Calculations on the reaction O-SiH3* + iPrOH → O-SiH2(OiPr)* + H2 (co-reactant's ligand exchange; following O-H* + SiH3(NiPr2) → O-SiH3* + HNiPr2; the grafted Si is bonded to one O of the surface) on (101)-oriented alpha-cristobalite SiO₂ with a silanol number of 4.9 OH/nm2 (all single silanols) (in-plane supercell area of 1.63 nm²) with r²SCAN+rVV10 yield a TS bond length of the new Si-O bond of 1.76 Å, a TS bond length of the new H-O bond of 1.36 Å, a d_TS(H-H) for the new bond of 1.04 Å, an interatomic O-H distance at the TS for the shorter of two bonds that break of 1.08 Å, an interatomic O-H distance at the TS for the longer of two bonds that break of 1.18 Å and a TS bond length of the scissile Si-H bond of 1.79 Å.
Calculations on one impact of a neutral 25 eV Ar atom on non-crystalline HfO₂ carrying OH at 6.7 nm⁻² (incidence along the surface normal, lateral distance 1.81 Å to the H atom 0.8 Å below the top and 1.95 Å to the O atom 1.2 Å below the top, slab temperature 0 K) with r²SCAN molecular dynamics (remark: not checked against measurements; one trajectory, not a mean; a learned potential made the glass) yield a no. of slab bonds still broken at the end of 0.00.
Calculations on copper in an interstitial position paired with tin on a lattice site in Si (charge 0, spin 1/2, about C2v symmetry, nucleus: Si with 3 Si at 2.34 to 2.37 Å, 1 Cu at 2.44 Å and 1 Sn at 2.59 Å, 2.44 Å from the atom with the most spin, mean of 2 alike) with r²SCAN on HSE06 geometries (remark: probably depends on the cell's size; the isotropic part lacks core polarization) yield an isotropic part of the ²⁹Si hyperfine tensor of -28.8 MHz and a ²⁹Si anisotropic hyperfine parameter b (with A∥ = a + 2b) of 0.44 MHz.